Computed values

intermetallic Hf₂FeAg (space group P4/mmm) by r²SCAN (remark: metallic, and in good metals electrons carry most of the heat) -> bulk/shear modulus ratio 3.05, longitudinal speed of sound 3.88 km/s, transverse sound velocity 1.85 km/s, mean acoustic wave velocity 2.09 km/s, Debye temperature (ΘD) 238 K, κph,min 0.62 W/m·K
intermetallic WFeCo (space group Imma) by r²SCAN -> absorption cross section per unit volume of a small sphere in water from 400 to 700 nm 10 μm²/μm³, absorption cross section per unit volume of a small sphere in water from 700 to 1350 nm 3.8 μm²/μm³